Calculated properties

* trigonal rubidium lithium scandium antimonide RbLi2ScSb2 (P-3m1): MACE-MPA-0 (machine-learned potential) Voigt–Reuss–Hill shear modulus 19.16 GPa, VRH Young's modulus 45.72 GPa, elastic constant C11 68.64 GPa, elastic constant C12 18.83 GPa, elastic constant C13 7.75 GPa, elastic constant C33 34.25 GPa